Simulation summary

BaAg2GaGe (I4mm); MACE-MPA-0 (machine-learned potential); arithmetic mean of the Voigt and Reuss shear moduli 23.32 GPa; Young's modulus E in the Hill approximation 60.78 GPa; elastic constant C11 93.55 GPa; elastic constant C12 25.72 GPa; elastic constant C13 42.32 GPa; elastic constant C33 59.52 GPa